{"formula": "Zn-doped Σ9 (114)[1-10] symmetric tilt grain boundary in bcc W", "case": "GB solute coverage = 1.17 atoms nm⁻²", "xc": "RPBE", "remark": "the same calculation in r2SCAN missed its lab check", "min. E_seg, E(most stable segregation site) − E(most stable site in bulk W) [eV]": -0.76}
{"formula": "C vacancy near the SiO2/SiC (4H) interface on the polar faces, structure model 3", "case": "in 4H-SiC at a depth of 6.4 Å from its Si-face (0001) interface with SiO2 (no. 1), 4 Si in the site's first shell", "xc": "HSE06", "remark": "one site in one model; this method missed its lab check", "Fermi-contact term A_iso for Si-29, atom of highest spin density, q = +1 [MHz]": -157.5}
{"formula": "heavily phosphorus-doped ZnO (P63mc, 6.25% of the zinc replaced, 2.6×10²¹ dopant atoms/cm³)", "case": "periodic charge-neutral dopants, lattice of the undoped crystal from r2SCAN, site point group m, no spin-orbit coupling", "xc": "HSE06 on r2SCAN geometries", "remark": "this method missed its lab check", "calculated Δ(E_C − E_V) of the pristine host with the same density n of jellium-compensated electrons [eV]": -0.273, "increase in the absorption threshold energy on adding the same number of electrons to the undoped host in jellium [eV]": 1.819, "optical effective mass m*_opt of the dopant-free host with as many extra electrons and a uniform neutralizing background [m₀]": 0.531, "unscreened ω_p of the jellium-compensated pristine host at equal electron concentration [eV]": 2.62}
{"formula": "pristine (110) face of RuAl", "case": "ordered monolayer of the thiol C6H6S (R-SH → RS* + ½ H2, R = phenyl)", "xc": "optB88-vdW on rev-vdW-DF2 geometries", "remark": "this kind of calculation missed its lab check; r2SCAN+rVV10's magnetism here may be an artefact; at one density or more, a ring has leant over, and binds through its carbons", "grafting density that minimizes the energy per molecule (candidates 3.19 and 3.99) [molecules/nm²]": 3.19}
{"formula": "Sc_S in free-standing monolayer 2H-MoS2", "xc": "HSE06", "remark": "such sites, shapes and spins missed their lab check", "d_NN(Sc–Mo), q = -1 [Å]": 2.74, "Bader partial charge on the Sc atom, cell charge -1 [e]": 1.45}
{"formula": "hydroxylated α-Al2O3(1-102), with 4.1 terminal OH and 4.1 bridging OH per nm²", "case": "reaction O-H* + TiCl4 → O-TiCl3* + HCl (first ligand exchange), 1.22 nm² cell", "xc": "HSE06-D3(BJ)//r2SCAN+rVV10", "remark": "not checked against measurements; other bonds change too", "ΔE from infinitely separated reactants to infinitely separated products [eV]": -2.04}
{"formula": "anatase-phase TiO2 in which 1 In and 1 Sb replace Ti atoms in a cell of 16 formula units", "case": "most stable configuration found, fully relaxed, Pm symmetry, ideal anatase axes, a ≤ b", "xc": "LDA", "remark": "not checked against measurements; functionals disagree on whether it's polar; includes local shifts around the defects", "average polar shift of Ti in the a direction [Å]": 0.000, "mean Ti polar displacement along the b axis [Å]": 0.003, "average polar displacement of Ti along c [Å]": 0.002}
{"formula": "non-crystalline SiO2 bearing 4.1 fluorine atoms per nm²", "case": "etch step (*O)SiF3 + COF2(g) → *OCOF + SiF4(g) (COF2 breaking the last Si-O back bond; once the site has reacted with 2 HF), at the Si atom initially coordinated to three F at 1.56, 1.57 and 1.57 Å and one O at 1.60 Å, breaking the 1.60 Å bond, 1.45 nm² supercell", "xc": "HSE06-D3(BJ)//r2SCAN+rVV10", "remark": "one edge is a state of the slab's back; one patch of a glass that a learned potential made; one site of one small amorphous model; the surface is metastable, as it has a lower form", "calculated energy gap E_g of the thin slab with its surface states prior to the reaction [eV]": 7.71, "position of the slab's highest filled level prior to reaction, with the vacuum level set to zero [eV]": -9.67, "vacuum-aligned LUMO level of the starting slab [eV]": -1.96, "calculated band gap of the thin slab at the transition state, including surface states [eV]": 7.66, "calculated post-step slab gap (thin slab, incl. surface states, free of gaseous products) [eV]": 7.53, "E_HOMO − E_vac of the slab (after the step, any gaseous product desorbed) [eV]": -9.67}
{"formula": "amorphous In-Ga-Zn oxide (In:Ga:Zn = 1:3:6)", "case": "Zn atom (neighbours O at 1.89, 1.98, 2.01 and 2.48 Å; nearest metal Ga at 2.90 Å; 3.95 Å from the defect) at interstitial H (charge +1; as a hydroxyl; nearest metals Ga at 2.4 Å, Zn at 2.6 Å, Zn at 2.6 Å, Ga at 2.8 Å and Zn at 3.1 Å)", "xc": "r2SCAN", "remark": "not checked against measurements; a learned potential made the glass; without the cell's charged background, about 0.2 eV higher per unit of positive charge; with the core hole its sign may differ", "initial-state chemical shift of the Zn 1s binding energy from its mean in the defect-free film [eV]": 1.06, "initial-state Zn 1s core-level binding energy shift relative to the same atom in the defect-free structure [eV]": 0.37}
{"formula": "a 3-atom Bi cluster on monolayer WS2", "case": "lowest flat-lying form", "xc": "r2SCAN+rVV10", "minimum Bi-Bi interatomic distance in the cluster [Å]": 2.86, "d_min to surface S [Å]": 3.43, "Q_Bader of the cluster [e]": 0.21, "Hirshfeld net spin population N↑ − N↓ of the cluster [μB]": 0.8, "cluster–substrate binding energy excluding the relaxation of the detached cluster (positive = bound) [eV]": 0.68}
{"formula": "gas-phase protolytic ligand exchange between IrF6 and CH3C(O)OH forming Ir(CH3C(O)O)F5 and HF", "xc": "PW6B95-D3(BJ)//ωB97X-D3(BJ)", "remark": "the same calculation in ωB97M-V missed its lab check on transition metals' reaction enthalpies; strong spin-orbit coupling is left out", "ΔH_rxn at 298 K [kJ mol⁻¹]": 15.0}
{"formula": "adsorbed Si2H6 on clean GaAs(110)", "case": "coverage 0.74 × 10¹⁴ cm⁻², molecular state", "xc": "r2SCAN+rVV10", "length of the shortest adsorbate-to-surface H-Ga bond [Å]": 2.13, "largest change in Si–H bond distance upon adsorption [Å]": 0.022, "largest-magnitude change in Si-Si bond length on adsorption (signed) [Å]": 0.013}
{"formula": "baddeleyite (ZrO2)", "case": "hafnium–chlorine defect pair (Hf_Zr–Cl_O), charge 0, spin 1/2, on the O site with 3 Zr at a mean 2.09 Å, about C1 symmetry, nucleus: Zr with 6 O at 2.10 to 2.27 Å and 1 Cl at 2.44 Å, with the most spin", "xc": "HSE06", "remark": "not checked against measurements", "⁹¹Zr nuclear quadrupole coupling constant (NQCC) [MHz]": -25.6, "η_EFG": 0.20}
{"formula": "(11-20)-oriented 180° domain wall in AgI with the wurtzite structure", "case": "armchair inversion domain wall, biaxial strain of +3% normal to the polar axis", "xc": "r2SCAN", "remark": "not checked against measurements; the functionals may have ended in unlike forms of the wall", "domain wall energy per unit area [mJ/m²]": 29.8}
{"formula": "amorphous indium-gallium oxide (1:2 In:Ga)", "case": "O atom (bonded to 1 In and 2 Ga; 2.74 Å from the defect) at interstitial H (charge -1; as H on metal; nearest metals Ga at 1.7 Å, In at 1.9 Å, In at 2.4 Å, Ga at 2.9 Å and Ga at 3.4 Å)", "xc": "LAK on r2SCAN geometries", "remark": "such values missed their lab check; a learned potential made the glass; usually not the lowest form at this charge", "C_Q(¹⁷O) [MHz]": 5.14}
{"formula": "HfO2/SiO2/Si(001)", "case": "Si atom (bonded to 3 O at 1.61 to 1.62 Å and 1 Si at 2.31 Å; bonded to the added O; 0.2 Å into the Si from the Si/SiO2 interface at the channel's upper face) at interstitial O (charge 0; 0.8 Å into the Si from the Si/SiO2 interface at the channel's upper face) in a stack", "xc": "PBEsol ΔSCF on HSE06 geometries", "remark": "atoms' shifts narrowly missed their lab check; one small model of the interface; the frozen core made Si's shifts 12% too large in test molecules", "defect-induced shift in the Si 2p binding energy of the same atom [eV]": 0.42, "Si 2p chemical shift due to initial-state effects, relative to the same atom in the defect-free system [eV]": -0.04, "core-hole screening contribution to the Si 2p shift with respect to the same atom in the absence of the defect [eV]": 0.46}
{"formula": "ScAl", "sg": "Pm-3m, no. 221", "case": "argon trapped by the aluminum vacancy", "xc": "r2SCAN+rVV10 on rescaled r2SCAN geometries", "remark": "not checked against measurements", "base-10 logarithm of the number of vacancies per host atom needed to bind half of the argon atoms at 100 °C": -46.6, "base-10 logarithm of the number of vacancies per host atom needed to bind half of the argon atoms at 400 °C": -26.4, "base-10 logarithm of the number of vacancies per host atom needed to bind half of the argon atoms at 800 °C": -17.0}
{"formula": "SiH2I2 adsorbed on Si-terminated C54-TiSi2(111) precovered with 5.9 I per nm²", "case": "1.36 nm² cell", "xc": "r2SCAN+rVV10//rev-vdW-DF2", "remark": "the same calculation in rev-vdW-DF2 missed its lab check on clean surfaces; a pose with a barely broken bond is lower; an adsorbed state may be short-lived; it may split as it lands; the layer has a lower arrangement that the search missed; it binds differently on the clean surface", "change in E_ads with respect to the pristine surface (positive = less strongly bound) [eV]": 0.00}
{"formula": "transition state of the gas-phase ligand exchange Pt(CH3)2(cod) + Al(CH3)2Cl → Pt(CH3)(cod)Cl + Al(CH3)3", "case": "singlet path; cod: 1,5-cyclooctadiene", "xc": "ωB97X-D3(BJ)", "breaking Pt–C bond length [Å]": 2.79, "breaking-bond Pt-C MBO": 0.21, "breaking Al–Cl bond length [Å]": 2.33, "breaking-bond Al-Cl MBO": 0.58, "forming Pt–Cl bond length [Å]": 2.43, "MBO(Pt···Cl) for the bond being formed": 0.45}
{"formula": "TaN", "sg": "P-62m, no. 189", "case": "rhodium interstitial (Rh_i)", "xc": "PBEsol on r2SCAN geometries", "remark": "not checked against measurements; may not be converged with the cell's size; it pushes an atom of N off its site", "dissolution energy of Rh, referenced to bulk Rh [eV]": 7.10}
{"formula": "a-Ta2O5 functionalized with OH at 4.7 groups/nm²", "case": "Zr atom (in C9H17N2Zr; bonded to 2 N and 5 C, and to O of the surface) of the adsorbed product of the step O-H* + ZrCp(NMe2)3 → O-Zr(C5H5)(NMe2)2* + HNMe2, surface coverage 0.79 nm⁻²", "xc": "PBEsol ΔSCF on r2SCAN+rVV10 geometries", "remark": "its lab check passed, but had no case like this; one small patch, and a learned potential made the glass; the surface is metastable, as it has a lower form; its calibration, in a metal, may not carry over; the product may have lower forms; less sure for a transition metal in a compound", "Zr 3d5/2 BE (vs. E_vac of the adsorbate-free surface, one-point calibration to experiment) [eV]": 185.32}
{"formula": "[TeO2(C6H4O2)(OH)2]²⁻ dissolved in water", "case": "octahedral, singlet, ligand bound by 2 phenolic O; ligand, in any protonation state: catecholate", "xc": "B3LYP-D4/C-PCM with no outer waters", "shortest bond length from Te to the ligand's phenolic O [Å]": 2.099, "longest bond length from Te to the ligand's phenolic O [Å]": 2.114, "shortest Te=O bond length [Å]": 1.863, "longest Te=O_oxo separation [Å]": 1.868, "d(Te–OH) [Å]": 2.039}
{"formula": "Mo(110) covered by a half-monolayer O adlayer in threefold hollows, (2×1) periodicity", "case": "one impact of a neutral 35 eV Ar atom, polar angle 0°, aim offset 0.1 Å from the middle of the largest open gap between the top atoms, incoming line 1.57 Å from Mo (0.1 Å below top) and 1.60 Å from Mo (0.1 Å below top), 0 K substrate, depths below the host's highest atom, negative above it", "xc": "r2SCAN molecular dynamics", "remark": "one trajectory, not a mean", "projectile depth after 36.5 fs [Å]": 0.02, "projectile depth after 51.4 fs [Å]": 0.64, "projectile depth after 74.4 fs [Å]": 0.11, "projectile depth after 104.3 fs [Å]": -1.10, "projectile depth after 132.5 fs [Å]": -2.38, "projectile depth after 159.8 fs [Å]": -3.65}
{"formula": "bare rutile TiO2(110)", "case": "ordered monolayer of the phosphonic acid C2H7O3P (R-PO(OH)2 → RPO3H* + H*, R = ethyl, H* on a surface anion), 2.61 molecules per nm², 1 per cell", "xc": "r2SCAN+rVV10 on rev-vdW-DF2 geometries", "remark": "this kind of calculation missed its lab check; sensitive to the slab's thickness; such changes were mostly too negative", "work function change upon coating (vacuum level shift, no band bending) [eV]": -1.47}
{"formula": "ordered Hf0.5Zr0.5O2", "sg": "Pc, no. 7", "case": "vacancy–silicon defect pair (Va_O–Si_Hf), 2Hf+1Zr-coordinated O site (mean 2.11 Å), net spin polarization 0 μB in the 0 charge state and 1 μB in the -1 charge state, 0 state taken in its metastable configuration", "xc": "r2SCAN", "remark": "one vibration describes it poorly; the host also self-traps holes; from an extrapolated curve; such barriers missed their lab check, and real ones can be far lower", "Marcus activation energy for hole capture by the defect in charge state -1 [eV]": 2.00}
{"formula": "Sn at the (11-22)[1-100] symmetric tilt grain boundary in hcp Ru", "case": "substituting for Ru, 1.06 solute atoms per nm²", "xc": "PBEsol + Landauer transport", "remark": "the same calculation in r2SCAN missed its lab check on pure metals' clean boundaries; may not be converged", "impurity-induced excess boundary resistance (resistance × area) [fΩ m²]": 0.108, "AR [fΩ m²]": 0.502, "R̄ [%]": 45.6, "G/A (Landauer) [×10¹⁵ S/m²]": 0.9092}
{"formula": "interstitial fluorine in the subsurface region of stepped Ir(211)", "case": "1.4 fluorine atoms per nm², in the most stable of the sites lying up to 2.15 Å under the surface", "xc": "rev-vdW-DF2", "remark": "this method missed its lab check on pure metals; a host atom moved far off its site; metastable, as a structure with a displaced host atom lies lower", "fluorine incorporation energy for μ_F = E(HF) − ½ E(H2) (gas-phase references, negative if exothermic) [eV]": 4.61, "energy with respect to surface-adsorbed F [eV]": 5.05}
{"formula": "aqueous cleavage of the Si-C bond of the corner unit SiH-CH2 of the Si4(CH2)6 cage, H-terminated at its other corners (cluster model of SiC), by HF2⁻", "case": "extra explicit H2O: 3, etchant: 1 mol/L, pathway: direct, no adduct", "xc": "ωB97M-V/SMD//B3LYP-D4", "remark": "this method missed its lab check", "gas-phase electronic contribution to the activation free energy at 25 °C [kJ mol⁻¹]": 58.7, "solvation part of ΔG_act (continuum model, T = 25 °C) [kJ mol⁻¹]": 50.5, "contribution of the zero-point energy change to the free energy of activation at 25 °C [kJ mol⁻¹]": 0.6, "thermal contribution to the activation enthalpy (excluding zero-point energy) at 25 °C [kJ mol⁻¹]": 3.7, "-TΔS term in the Gibbs free energy barrier at 25 °C [kJ mol⁻¹]": 47.6}
{"formula": "one S atom on free-standing graphene with a single C vacancy whose 3 rim atoms are replaced by N", "case": "permeation TS", "xc": "r2SCAN+rVV10", "remark": "bonds of the sheet break open", "perpendicular distance to the sheet mid-plane [Å]": 0.72, "QTAIM charge of S [e]": 1.17, "local magnetic moment of S (PAW sphere) [μB]": 0.02, "d_min(guest S–sheet N) [Å]": 1.68, "d_min(guest S–sheet C) [Å]": 1.87, "maximum atomic displacement in the sheet [Å]": 0.69}
{"formula": "ordered Sc0.125Al0.875N", "sg": "Cm, no. 8", "case": "silver interstitial (Ag_i), alloy with an ordered atomic arrangement", "xc": "r2SCAN with HSE06 band edges", "remark": "a lower state may be missing; a further charge may be stable", "minimum stable charge state [e]": -1}
{"formula": "the aqueous cleavage of the Si-O bond of SiF3-OAl(OH)3⁻ (a cluster model of a silicate of Al) by water (helped by H3PO4)", "case": "3 further explicit waters, etchant at 1 mol/L, associative path", "xc": "ωB97M-V/C-PCM//B3LYP-D4", "remark": "this method missed its lab check; the vibrations don't confirm a saddle; includes the metal's uptake of water; the metal may hold too few waters; forms with a further bridge, which can be much lower, were left out", "ΔG(TS5, Si-O breaking) at 25 °C relative to separated reactants [kJ mol⁻¹]": 41.3}
{"formula": "reaction MoH2(cyclo[CCHCHCHCH])(Cp)* → MoH2(Cp)* + cyclo[CCHCHCHCH]* on Mo/N-terminated β-Mo2N(001)", "xc": "harmonic transition-state theory on r2SCAN+rVV10//rev-vdW-DF2", "remark": "the same calculation in rev-vdW-DF2 missed its lab check on barriers", "log10 of the reverse rate constant in s⁻¹ at 300 °C, per site at unit coverages": 8.5}